First-principles data

InGa3As4 (Pmm2) (-0.5% biaxial strain in the (010) plane) was studied in HSE06, where its lowest zone-centre optic mode frequency (negative when imaginary) equals 59.90 cm-1.

Within PBEsol, Cd1 K2 S4 Sn1 (C2, No. 5) (under uniaxial strain of +0.8% in the [010] direction) is found to have a lowest zone-centre optic mode frequency (negative when imaginary) of 56.32 cm-1, a mean electronic dielectric constant ε_∞ of 4.688 and an orientationally averaged refractive index in the long-wavelength limit of 2.165.

Within SevenNet-l3i5 (machine-learned potential), Ir5 Pt3 (P4/mmm, No. 123) (cell parameters taken from Ir5Rh3) is found to have a lowest zone-centre optic mode frequency (negative when imaginary) of 47.63 cm-1.

Ti2ZrVGe2 (P-4m2) (-1% biaxial strain in the (001) plane) was studied in PET-OMat-S (machine-learned potential), where its lowest zone-centre optic mode frequency (negative when imaginary) equals 107.2 cm-1.

Nb1 Si1 Ta1 (Fmmm, No. 69) was studied in r²SCAN, where its lowest zone-centre optic mode frequency (negative when imaginary) equals 115.4 cm-1.

Al4 S4 Se1 Te1 (Cm, No. 8) (-1.5% biaxial strain parallel to (100)) was studied in rVV10, where its lowest zone-centre optic mode frequency (negative when imaginary) equals 39.05 cm-1.

Within PBEsol, YAuCu (I4mm) is found to have a lowest zone-centre optic mode frequency (negative when imaginary) of 97.53 cm-1, an ab-plane electron-phonon resistivity at 300 K of 14.71 micro-ohm cm, a ρ_ph(300 K) along c of 14.86 micro-ohm cm, an EPC constant λ of 0.272 and a 300 K electron mean free path of 10.51 nm.

Mg1 Se2 (R-3m, No. 166) (+3.6% biaxial strain parallel to (0001)) was studied in LDA, where its lowest zone-centre optic mode frequency (negative when imaginary) equals 76.21 cm-1.

Br1 Cl2 Na1 (R-3m, No. 166) was studied in PBEsol, where its lowest zone-centre optic mode frequency (negative when imaginary) equals -61.30 cm-1, its mean electronic dielectric constant ε_∞ equals 3.680, its orientationally averaged refractive index in the long-wavelength limit equals 1.919 and its birefringence Δn (n_e − n_o) equals 0.691.

MgMn2Zn4O7 (R3m) was studied in MACE-MPA-0 (machine-learned potential) (remark: not the ground state), where its lowest zone-centre optic mode frequency (negative when imaginary) equals 36.23 cm-1.

Nb2 W1 (P-1, No. 2) (cell parameters taken from WMo2) was studied in MACE-MPA-0 (machine-learned potential), where its lowest zone-centre optic mode frequency (negative when imaginary) equals 130.4 cm-1.

Within PET-OMat-S (machine-learned potential), Pd2CoAu (P4/mmm) is found to have a lowest zone-centre optic mode frequency (negative when imaginary) of 75.77 cm-1.